First-principles data

According to GGA-PBEsol, rhombohedral double perovskite Ba$_2$BiTaO$_6$ ((0001)-plane biaxial strain: -3%, cell clamped out of plane) has a harmonic mean of the directional hole effective masses of 0.387 mₑ. At the GGA-PBE level, hexagonal Li$_3$Sb shows a static ε$_r$ of 12.6. According to GGA-PBEsol, WTaS$_2$Se$_2$ (Pm, no. 6) (remark: doubtful: it includes the strain energy of another functional's geometry) has a formation enthalpy of -0.86 eV per atom. At the r²SCAN level, a 2D slab of ZrMo$_2$O$_8$ shows an electron band mass of 0.66 mₑ. At the GGA-PBEsol level, Zn$_4$SSe$_3$ (Cm, no. 8) (Cm ordered phase, 46% dissimilar pairs) (remark: doubtful: it relaxed to a cell whose proportions differ from the given one's by over 8%) shows a formation enthalpy of -0.70 eV per atom. According to PBE+U, SnCu$_5$O$_6$ (P3m1, no. 156) has a mean density of states in a window of roughly ±0.4 eV centred on E$_F$ of 0.872 states/eV per atom. At the GGA-PBE level, HfZrSi$_2$O$_8$ (I$\bar{4}$m2, no. 119) (shear strain of +4.5% between the [110] and [001] directions) shows a calculated E$_g$ (direct) of 5.000 eV. According to LDA, SiO$_2$ (P1, no. 1) ((001)-plane biaxial strain: +1%, cell clamped out of plane) (remark: doubtful) has a harmonic mean of the directional hole effective masses of 4.523 mₑ.